Simulation summary

Compound & Case & Method & Remark & κ_L (300 K, defect mass perturbation only) [W/m-K] & Phonon thermal conductivity at 300 K with defect-induced force-constant changes but no mass difference [W/m-K] \\
\hline
3C-SiC & Cr_Si, neutral defect with 2 unpaired electrons, concentration 1 × 10²⁰ cm⁻³ & r2SCAN + T-matrix and Boltzmann transport & this method missed its lab check; leaves out scattering by the defect's spin or reorientation; may not be converged in the phonon mesh & 341 & 376 \\